| compound | space group | case | functional | remark | A_iso(¹⁷⁷Hf) [MHz] | axial part (A∥ − A_iso)/2 of the ¹⁷⁷Hf hyperfine tensor [MHz] |
|---|---|---|---|---|---|---|
| monoclinic HfO2 | P21/c | Y on Hf's site next to interstitial H, charge -1, spin 1/2, about C1 symmetry, nucleus: Hf with 7 O at 2.07 to 2.25 Å, 3.19 Å from the atom with the most spin | HSE06 | hardly checked against measurements for such a metal; this charge is never the stable one; the orbital term is left out, and may be large; the isotropic part lacks core polarization | -18.6 | 5.91 |